We ran vdW-DF-C09 on triclinic Hg₆AsP₃Cl₄ (P1, No. 1) (remark: doubtful: it includes the strain energy of another functional's geometry) and found that its E_mix (ref. Hg₃As₂Cl₂ and Hg₃P₂Cl₂, both P-1) is 4.126 meV atom⁻¹.